Computed values

MS-PBEl run on OsSi3Th (space group I4mm), (100) surface plane, film 10.5 angstroms in thickness finished: calculated band gap = 0.00 eV
PBEsol+DMFT run on B11 AgTi, zirconium incorporated on the titanium sublattice (Zr_Ti), substitution level 1/16 finished: largest lasting moment of a d shell in the paramagnet = 0.097 μB, largest instantaneous moment of a d shell = 1.672 μB
HSE06 hybrid DFT run on C2InSnTi4 (space group P-6m2) finished: density of states within about 0.4 eV of the Fermi level = 0.313 states/eV per atom
GGA-PBEsol run on Ga2O7V2 (space group C2/m), (010) surface plane, film 12.8 angstroms in thickness finished: surface energy = 0.93 J/m2
PET-OMAD-S+D3(BJ) (machine-learned potential) run on Al3InP2Sb2 (space group Cmm2), selenium incorporated on the antimony sublattice (Se_Sb), substitution level 1/8 finished: substitution energy = -1.18 eV
MS0 run on Ga4Nb5 (space group P6_3/mcm) finished: density of states within about 0.4 eV of the Fermi level = 0.464 states/eV per atom
HSE06 hybrid DFT run on AsBr6KLi2 (space group R-3), (11-20) surface plane, film 6.7 angstroms in thickness finished: electron affinity = 3.67 eV
mTASK run on Cd2S2Se3TeZn4 (space group Cm) finished: hole mass (harmonic mean over directions) = 0.361 m_e
r2SCAN+rVV10 run on Pd6ZnZr (space group P4/mmm), neutral oxygen at an interstitial site (O_i), 32-atom supercell, referenced to the pure elements finished: formation energy = -0.88 eV
PET-OMat-S (machine-learned potential) run on AuPdTi2Zr2 (space group I-4m2) finished: bulk modulus = 120 GPa
GGA-PBEsol run on AsCrTi (space group P-62m), (10-10) surface plane, film 17.0 angstroms in thickness finished: mean distance to the nearest neighbour = 2.453 Å, distance between the film's outermost nuclei = 15.47 Å, shortest distance between two atoms = 2.332 Å
r2SCAN meta-GGA run on BiCaRh (space group Pnma), (100) surface plane, film 10.9 angstroms in thickness finished: surface energy = 0.80 J/m2
MS0 run on F4O2Rb2Te (space group I4/m), neutral rubidium vacancy defect (Vac_Rb), 36-atom supercell, referenced to the pure elements (remark: doubtful: it includes the strain energy of another functional's geometry) finished: formation energy = 6.09 eV
HISS run on Ni4P2Ti (space group P4_2/mnm) finished: density of states within about 0.4 eV of the Fermi level = 0.496 states/eV per atom
rVV10 run on Zr4SnSe5Te5 (space group P3m1) finished: density of states within about 0.4 eV of the Fermi level = 0.320 states/eV per atom
HSE06 hybrid DFT run on BaPt4Si4, thin film exposing the (100) face, thickness: approx. 13 Å, indexing: ordered cell, substitution: Pd for outermost Pt finished: work function = 3.98 eV
N12 run on Cu4La3O2P4 (space group I4/mmm), neutral phosphorus-on-copper antisite (P_Cu), 26-atom supercell, referenced to the pure elements (remark: doubtful: it includes the strain energy of another functional's geometry) finished: formation energy = 1.55 eV
optB86b-vdW run on gahnite (zinc aluminate), gold incorporated on the aluminum sublattice (Au_Al), substitution level 1/16 (remark: doubtful) finished: calculated widest gap near the Fermi level = 1.617 eV
HISS run on AlCTi2 (space group R3m) finished: density of states within about 0.2 eV of the Fermi level = 0.246 states/eV per atom, mean Fermi velocity = 5.682 10⁵ m/s
rSCAN run on L21 AlCo2Ti finished: magnetic moment = 0.25 μB/atom [measured: saturation moment per atom = 0.177 μB (L2_1)]
HSE06 hybrid DFT run on KRhSe2 (space group P-3m1), (11-20) surface plane, film 9.6 angstroms in thickness finished: surface energy = 0.67 J/m2
optB88-vdW run on AsMnRb (space group P4/nmm), neutral arsenic vacancy defect (Vac_As), 24-atom supercell, referenced to the pure elements (remark: doubtful: it includes the strain energy of another functional's geometry) finished: formation energy = 3.00 eV
r2SCAN meta-GGA run on SSc2Se (space group R3m), (11-20) surface plane, film 10.9 angstroms in thickness finished: calculated band gap = 0.00 eV
PET-OMat-S (machine-learned potential) run on SnGe3 (space group R-3) finished: volume = 24.5 Å³/atom
bond-order (force field) run on Cd3Se2Te (space group Cc) finished: volume = 29.5 Å³/atom
GGA-PBEsol run on SrMoF6 (space group R-3) finished: bulk modulus = 42 GPa
GAM run on Al6Cu5Rh (space group Cmmm), (010) surface plane, film 6.3 angstroms in thickness finished: calculated band gap = 0.00 eV
LAK run on GeO8TiZr2 (space group Cmm2), neutral zirconium vacancy defect (Vac_Zr) (site 2 of 2), 24-atom supercell, referenced to the pure elements (remark: doubtful: it includes the strain energy of another functional's geometry) finished: formation energy = 16.72 eV
GGA-PBEsol run on CGe7Si8 (space group Cm), neutral silicon vacancy defect (Vac_Si) (site 5 of 6), 32-atom supercell, referenced to the pure elements finished: formation energy = 2.01 eV
WC run on Mn2SiW (space group Fm-3m), (110) surface plane, film 4.1 angstroms in thickness (remark: doubtful: it includes the strain energy of another functional's geometry) finished: surface energy = 2.89 J/m2
r2SCAN+rVV10 run on Pt2S5Se3Te2 (space group P1) finished: shear modulus (Hill average) = 17.90 GPa, Young's modulus (Hill average) = 46.11 GPa, Poisson's ratio (Hill average) = 0.288, energy of mixing from PtTeSe4 and PtTeS4 in the C2/m structure = 0.036 meV/atom
MVS run on Fe6PtPdNi2 (space group P4mm), Cr substituting for Fe (site 3 of 6), 8.33% Cr finished: density of states within about 0.4 eV of the Fermi level = 0.769 states/eV per atom, spin polarisation near the Fermi level = -43.63 %, net spin moment of the cell = 40.3 μB, largest spin moment on one atom = 3.252 μB